Computed values

crystal; method; remark; result
Sb₂Te(0001) (P3̄m1)/NbAs(103) (I4₁md); r²SCAN+rVV10; -; "ideal work of separation (W_sep) 0.838 J m⁻²; d_min (film–substrate) 2.78 Å; interfacial contact potential -0.301 eV"
PbTi₃O₇(100) (P2₁/m)/MgS(100) (Fm3̄m); r²SCAN+rVV10; -; "ideal work of separation (W_sep) 0.521 J m⁻²; d_min (film–substrate) 2.00 Å; dipole potential step across the interface -1.08 eV"
interface between Pt₃Sn(111) and SnO₂(100); r²SCAN+rVV10; this method failed a lab check: a work of adhesion's change between two substrates; "separation work 1.23 J m⁻²; adhesion work (no more than twice the surface energy of the metal) 1.23 J m⁻²; Young–Dupré contact angle 106 degrees"
Al(111) (Fm3̄m)/ZrTe(112̄0) (P6̄m2), lattice match 4; r²SCAN+rVV10; -; "ideal work of separation (W_sep) 1.54 J m⁻²; d_min (film–substrate) 2.73 Å; interfacial contact potential 0.500 eV"
IrSi(101) (Pnma)/Ba₂ZrO₄(001) (I4/mmm); r²SCAN+rVV10; this method failed a lab check: work of separation; ideal work of separation (W_sep) 1.52 J m⁻²
InSb(110) (F4̄3m)/Si(110) (Fd3̄m), lattice match 3; r²SCAN+rVV10; -; "ideal work of separation (W_sep) 1.50 J m⁻²; d_min (film–substrate) 2.55 Å; dipole potential step across the interface -0.783 eV"
Pt₂Si₃(0001) (P6₃/mmc)/SrZrN₂(101̄4) (R3̄m); r²SCAN+rVV10; this method failed a lab check: work of separation; ideal work of separation (W_sep) 2.16 J m⁻²
P63mc ZnS(10-10) [4H polytype] on R-3m TlBiS2(01-12); r²SCAN+rVV10; -; "ideal work of separation (W_sep) 0.576 J m⁻²; d_min (film–substrate) 2.31 Å; dipole potential step across the interface 0.493 eV"